Calculated properties

formula  symmetry  case  method  remark  result  experiment
zirconium molybdenum nickel silicide ZrMoNiSi2  I-4m2, No. 119  -  r2SCAN  -  near-Fermi-level density of states (DOS, window half-width ≈ 0.2 eV) 0.637 states/eV per atom  -
Ta2AsP  Imm2  -3% biaxial strain in the (001) plane, other dimensions held  vdW-DF-C09  -  near-Fermi-level density of states (DOS, window half-width ≈ 0.2 eV) 0.128 states/eV per atom; strain-induced change in total energy 49.98 meV/atom; mean in-plane normal stress in the tension-positive convention -17.36 GPa  -
Ge2SbGaTe5  P3m1, No. 156  -0.8% biaxial strain in the (0001) plane  rev-vdW-DF2  -  near-Fermi-level density of states (DOS, window half-width ≈ 0.2 eV) 0.319 states/eV per atom; strain-induced change in total energy 0.858 meV/atom; mean in-plane normal stress in the tension-positive convention -0.562 GPa  -
Ta2Se5  I4/mmm  on the lattice of Ta2S5  PBEsol  -  near-Fermi-level density of states (DOS, window half-width ≈ 0.2 eV) 0.436 states/eV per atom  -
CdGe2SiTe5  P3m1, No. 156  -1.6% biaxial strain in the (0001) plane  rev-vdW-DF2  -  near-Fermi-level density of states (DOS, window half-width ≈ 0.2 eV) 0.560 states/eV per atom; mean in-plane normal stress in the tension-positive convention -0.667 GPa  -
ScGeGaTe4  I-4m2, No. 119  -  BLYP  -  near-Fermi-level density of states (DOS, window half-width ≈ 0.2 eV) 0.537 states/eV per atom  -
TiCrCSi  R3m  -4.5% uniaxial strain along [0001], other dimensions held  r2SCAN  -  near-Fermi-level density of states (DOS, window half-width ≈ 0.2 eV) 0.777 states/eV per atom; Fermi velocity averaged over the Fermi surface 2.391 10⁵ m/s; strain-induced change in total energy 24.86 meV/atom; axial stress under uniaxial loading (tensile positive) -15.50 GPa  -
silver antimonide Ag3Sb  Pmm2, No. 25  +1% biaxial strain in the (001) plane  r2SCAN  -  near-Fermi-level density of states (DOS, window half-width ≈ 0.2 eV) 0.291 states/eV per atom; Fermi velocity averaged over the Fermi surface 9.351 10⁵ m/s; strain-induced change in total energy 1.130 meV/atom; mean in-plane normal stress in the tension-positive convention 0.827 GPa  -
In2Al2AsSb3  Imm2, No. 44  -  r2SCAN  -  near-Fermi-level density of states (DOS, window half-width ≈ 0.2 eV) 0.437 states/eV per atom  -
fcc Ni  -  -  PBEsol  -  near-Fermi-level density of states (DOS, window half-width ≈ 0.2 eV) 1.662 states/eV per atom; Fermi velocity averaged over the Fermi surface 2.837 10⁵ m/s; electron spin polarization in an energy window around EF -79.25 %; GH 106.2 GPa; Young's modulus (Voigt–Reuss–Hill average) 275.9 GPa; elastic stiffness c11 316.6 GPa  shear modulus = 80 GPa, Young's modulus = 200 GPa (fcc), C11 = 244 GPa (single crystal, 298 K)
HfReS2Se2  P-6m2, No. 187  on the lattice of MoReS2Se2  PBE  -  near-Fermi-level density of states (DOS, window half-width ≈ 0.2 eV) 0.701 states/eV per atom; electron spin polarization in an energy window around EF 7.16 %; maximum local spin moment 0.201 μ_B  -
Hf2NbCN2  I4mm, No. 107  on the lattice of Hf2ZrCN2  PBE  -  near-Fermi-level density of states (DOS, window half-width ≈ 0.2 eV) 0.306 states/eV per atom  -
intermetallic ThRu2  Fd-3m, No. 227  +1% biaxial strain in the (001) plane  SCAN  doubtful: the average over energy may be far from the value at the Fermi level itself, and can even change the other way  near-Fermi-level density of states (DOS, window half-width ≈ 0.2 eV) 1.121 states/eV per atom  -
zirconium niobium nitride ZrNbN2  P-6m2, No. 187  -1% biaxial strain in the (0001) plane  r2SCAN  -  near-Fermi-level density of states (DOS, window half-width ≈ 0.2 eV) 0.354 states/eV per atom; Fermi velocity averaged over the Fermi surface 4.301 10⁵ m/s; strain-induced change in total energy 4.781 meV/atom; mean in-plane normal stress in the tension-positive convention -6.666 GPa  -
NiAl2  P-3m1  -  PBEsol  -  near-Fermi-level density of states (DOS, window half-width ≈ 0.2 eV) 0.404 states/eV per atom; Drude plasma energy ħω_p averaged over directions 6.295 eV; basal-plane Drude plasma energy ħω_p 6.244 eV; c-axis Drude plasma frequency 6.396 eV; orientation-averaged ρλ product 9.666 10⁻¹⁶ Ω m²; basal-plane resistivity scaling figure of merit (ρ0λ) 10.13 10⁻¹⁶ Ω m²  -
body-centered cubic Mo  -  -  LDA  -  near-Fermi-level density of states (DOS, window half-width ≈ 0.2 eV) 0.618 states/eV per atom; Fermi velocity averaged over the Fermi surface 8.160 10⁵ m/s; GH 128.8 GPa; Young's modulus (Voigt–Reuss–Hill average) 336.7 GPa; elastic stiffness c11 511.4 GPa; elastic stiffness c12 181.2 GPa  shear modulus = 125 GPa (bcc, polycrystal), Young's modulus = 320 GPa (fiber), C11 = 460 GPa (bcc, single crystal, 298 K), C12 = 173 GPa (bcc)